Simulation summary

compound	symmetry	method	energy of formation [eV per atom]
Cs1 Te2 Y1	P-3m1	PBEsol	-1.38